Computed values

InCuPt2 [P4/mmm] was studied in r²SCAN, where its volume-specific absorption cross-section σ_abs/V of a small sphere in H₂O (400–700 nm) equals 18 μm²/μm³ and its volume-specific absorption cross-section σ_abs/V of a small sphere in H₂O (700–1350 nm) equals 4.8 μm²/μm³.
Within r²SCAN, InIr5Sc6 [Immm] is found to have a volume-specific absorption cross-section σ_abs/V of a small sphere in H₂O (400–700 nm) of 22 μm²/μm³ and a volume-specific absorption cross-section σ_abs/V of a small sphere in H₂O (700–1350 nm) of 4.2 μm²/μm³.
AuRuY2 [P4/mmm] was studied in r²SCAN, where its volume-specific absorption cross-section σ_abs/V of a small sphere in H₂O (400–700 nm) equals 20 μm²/μm³ and its volume-specific absorption cross-section σ_abs/V of a small sphere in H₂O (700–1350 nm) equals 6.8 μm²/μm³.
LaScZn2In2 [P3m1] was studied in r²SCAN, where its volume-specific absorption cross-section σ_abs/V of a small sphere in H₂O (400–700 nm) equals 17 μm²/μm³ and its volume-specific absorption cross-section σ_abs/V of a small sphere in H₂O (700–1350 nm) equals 4.6 μm²/μm³.
Within r²SCAN, Pd6Ca2SiB [R-3m] is found to have a volume-specific absorption cross-section σ_abs/V of a small sphere in H₂O (400–700 nm) of 21 μm²/μm³ and a volume-specific absorption cross-section σ_abs/V of a small sphere in H₂O (700–1350 nm) of 8.2 μm²/μm³.
Within r²SCAN, Zn2Ag4Y3 [Amm2] is found to have a volume-specific absorption cross-section σ_abs/V of a small sphere in H₂O (400–700 nm) of 24 μm²/μm³ and a volume-specific absorption cross-section σ_abs/V of a small sphere in H₂O (700–1350 nm) of 6.9 μm²/μm³.
ZrSi2 [Cmmm] was studied in r²SCAN, where its volume-specific absorption cross-section σ_abs/V of a small sphere in H₂O (400–700 nm) equals 11 μm²/μm³ and its volume-specific absorption cross-section σ_abs/V of a small sphere in H₂O (700–1350 nm) equals 3.8 μm²/μm³.
GaMnNi2 [I4/mmm] was studied in r²SCAN, where its volume-specific absorption cross-section σ_abs/V of a small sphere in H₂O (400–700 nm) equals 20 μm²/μm³ and its volume-specific absorption cross-section σ_abs/V of a small sphere in H₂O (700–1350 nm) equals 7.7 μm²/μm³.
Tl2PtI5 [Fmmm] was studied in r²SCAN+rVV10, where its volume-specific absorption cross-section σ_abs/V of a small sphere in H₂O (400–700 nm) equals 6.5 μm²/μm³ and its volume-specific absorption cross-section σ_abs/V of a small sphere in H₂O (700–1350 nm) equals 9.1 μm²/μm³.
Within r²SCAN, Zn3MgCa2Ge4 [P-4m2] is found to have a volume-specific absorption cross-section σ_abs/V of a small sphere in H₂O (400–700 nm) of 10 μm²/μm³ and a volume-specific absorption cross-section σ_abs/V of a small sphere in H₂O (700–1350 nm) of 7.3 μm²/μm³.
BaGa3Ge [I4mm] was studied in r²SCAN, where its volume-specific absorption cross-section σ_abs/V of a small sphere in H₂O (400–700 nm) equals 11 μm²/μm³ and its volume-specific absorption cross-section σ_abs/V of a small sphere in H₂O (700–1350 nm) equals 4.2 μm²/μm³.
Sn3Ir4Sr2Ge [P-4m2] was studied in r²SCAN, where its volume-specific absorption cross-section σ_abs/V of a small sphere in H₂O (400–700 nm) equals 24 μm²/μm³ and its volume-specific absorption cross-section σ_abs/V of a small sphere in H₂O (700–1350 nm) equals 5.3 μm²/μm³.
Sn4GaMg5 [P4/mmm] was studied in r²SCAN, where its volume-specific absorption cross-section σ_abs/V of a small sphere in H₂O (400–700 nm) equals 10 μm²/μm³ and its volume-specific absorption cross-section σ_abs/V of a small sphere in H₂O (700–1350 nm) equals 2.3 μm²/μm³.
Within r²SCAN, ZrTa4Mo5 [P4/mmm] is found to have a volume-specific absorption cross-section σ_abs/V of a small sphere in H₂O (400–700 nm) of 14 μm²/μm³ and a volume-specific absorption cross-section σ_abs/V of a small sphere in H₂O (700–1350 nm) of 3.9 μm²/μm³.
Within r²SCAN, SnPd4Te [Cmcm] is found to have a volume-specific absorption cross-section σ_abs/V of a small sphere in H₂O (400–700 nm) of 20 μm²/μm³ and a volume-specific absorption cross-section σ_abs/V of a small sphere in H₂O (700–1350 nm) of 4.5 μm²/μm³.
Within r²SCAN, SnPt4 [I4/m] is found to have a volume-specific absorption cross-section σ_abs/V of a small sphere in H₂O (400–700 nm) of 18 μm²/μm³ and a volume-specific absorption cross-section σ_abs/V of a small sphere in H₂O (700–1350 nm) of 4.7 μm²/μm³.
SnAlY2 [Amm2] was studied in r²SCAN, where its volume-specific absorption cross-section σ_abs/V of a small sphere in H₂O (400–700 nm) equals 15 μm²/μm³ and its volume-specific absorption cross-section σ_abs/V of a small sphere in H₂O (700–1350 nm) equals 7.7 μm²/μm³.
Tc2Tb [P63/mmc] was studied in r²SCAN, where its volume-specific absorption cross-section σ_abs/V of a small sphere in H₂O (400–700 nm) equals 11 μm²/μm³ and its volume-specific absorption cross-section σ_abs/V of a small sphere in H₂O (700–1350 nm) equals 3.1 μm²/μm³.
Within r²SCAN, Cu2Hf3 [I4/mmm] is found to have a volume-specific absorption cross-section σ_abs/V of a small sphere in H₂O (400–700 nm) of 14 μm²/μm³ and a volume-specific absorption cross-section σ_abs/V of a small sphere in H₂O (700–1350 nm) of 6.4 μm²/μm³.
Within r²SCAN, AuSbS [P213] is found to have a volume-specific absorption cross-section σ_abs/V of a small sphere in H₂O (400–700 nm) of 18 μm²/μm³ and a volume-specific absorption cross-section σ_abs/V of a small sphere in H₂O (700–1350 nm) of 5.9 μm²/μm³.
Within r²SCAN, Al2Pd3La [Cmcm] is found to have a volume-specific absorption cross-section σ_abs/V of a small sphere in H₂O (400–700 nm) of 21 μm²/μm³ and a volume-specific absorption cross-section σ_abs/V of a small sphere in H₂O (700–1350 nm) of 4.8 μm²/μm³.
Bi3Pd12Ti [P4/mmm] was studied in r²SCAN, where its volume-specific absorption cross-section σ_abs/V of a small sphere in H₂O (400–700 nm) equals 12 μm²/μm³ and its volume-specific absorption cross-section σ_abs/V of a small sphere in H₂O (700–1350 nm) equals 3.8 μm²/μm³.
V3RbF9 [P6/mmm] was studied in r²SCAN+U, where its volume-specific absorption cross-section σ_abs/V of a small sphere in H₂O (400–700 nm) equals 0.11 μm²/μm³ and its volume-specific absorption cross-section σ_abs/V of a small sphere in H₂O (700–1350 nm) equals 2.6 μm²/μm³.
Within r²SCAN, Al5CuIrLa [Imm2] is found to have a volume-specific absorption cross-section σ_abs/V of a small sphere in H₂O (400–700 nm) of 15 μm²/μm³ and a volume-specific absorption cross-section σ_abs/V of a small sphere in H₂O (700–1350 nm) of 5.2 μm²/μm³.
GaPtSc4O [Cmcm] was studied in r²SCAN, where its volume-specific absorption cross-section σ_abs/V of a small sphere in H₂O (400–700 nm) equals 18 μm²/μm³ and its volume-specific absorption cross-section σ_abs/V of a small sphere in H₂O (700–1350 nm) equals 5.4 μm²/μm³.
Ir3Ni [P4/mmm] was studied in r²SCAN, where its volume-specific absorption cross-section σ_abs/V of a small sphere in H₂O (400–700 nm) equals 8.0 μm²/μm³ and its volume-specific absorption cross-section σ_abs/V of a small sphere in H₂O (700–1350 nm) equals 1.9 μm²/μm³.
In2ZnIr2RhY3 [Amm2] was studied in r²SCAN, where its volume-specific absorption cross-section σ_abs/V of a small sphere in H₂O (400–700 nm) equals 16 μm²/μm³ and its volume-specific absorption cross-section σ_abs/V of a small sphere in H₂O (700–1350 nm) equals 5.2 μm²/μm³.
MnCrAs [P4/nmm] was studied in r²SCAN, where its volume-specific absorption cross-section σ_abs/V of a small sphere in H₂O (400–700 nm) equals 13 μm²/μm³ and its volume-specific absorption cross-section σ_abs/V of a small sphere in H₂O (700–1350 nm) equals 4.2 μm²/μm³.
Within r²SCAN, TaTiSc2N4 [P2/m] is found to have a volume-specific absorption cross-section σ_abs/V of a small sphere in H₂O (400–700 nm) of 46 μm²/μm³ and a volume-specific absorption cross-section σ_abs/V of a small sphere in H₂O (700–1350 nm) of 3.4 μm²/μm³.
PtNi3Zr4 [Pmm2] was studied in r²SCAN, where its volume-specific absorption cross-section σ_abs/V of a small sphere in H₂O (400–700 nm) equals 14 μm²/μm³ and its volume-specific absorption cross-section σ_abs/V of a small sphere in H₂O (700–1350 nm) equals 5.0 μm²/μm³.
Zn3Rh2Sr4 [C2/m] was studied in r²SCAN, where its volume-specific absorption cross-section σ_abs/V of a small sphere in H₂O (400–700 nm) equals 27 μm²/μm³ and its volume-specific absorption cross-section σ_abs/V of a small sphere in H₂O (700–1350 nm) equals 8.9 μm²/μm³.
Within r²SCAN, Rh4Cu3CaO12 [Im-3] is found to have a volume-specific absorption cross-section σ_abs/V of a small sphere in H₂O (400–700 nm) of 12 μm²/μm³ and a volume-specific absorption cross-section σ_abs/V of a small sphere in H₂O (700–1350 nm) of 5.7 μm²/μm³.